Computed values

transition-state theory on HSE06-D3(BJ)//r²SCAN+rVV10 (no better than guessing on published processes) predicts that the initial uptake of (tert-butyl)phosphine with no inhibitor on Si(100)-(2×1) with H-Si-Si-H dimers versus OH-terminated amorphous SiO2 (4.1 groups/nm²) (at 10 Pa precursor) (remark: r2SCAN+rVV10 missed its lab check on sticking probabilities; first steps on ideal surfaces, not a film's selectivity; one patch of a glass that a learned potential made; the limits are for a further step that takes 1 s or no time; the slab has a lower form; this approach missed its lab check on selectivity; uptake on SiO2 may be too low) has a lower limit of the log10 uptake rate ratio (H-terminated Si/SiO2) at 400 °C of 5.0, a lower limit of the log10 uptake rate ratio (H-terminated Si/SiO2) at 500 °C of 2.9, a lower limit of the log10 uptake rate ratio (H-terminated Si/SiO2) at 600 °C of 2.7, an upper limit on the base-10 logarithm of the ratio of precursor uptake rates on hydrogen-passivated silicon versus SiO2 at 400 °C of 11.1, an upper limit on the base-10 logarithm of the ratio of precursor uptake rates on hydrogen-passivated silicon versus SiO2 at 500 °C of 9.8 and an upper limit on the base-10 logarithm of the ratio of precursor uptake rates on hydrogen-passivated silicon versus SiO2 at 600 °C of 8.9.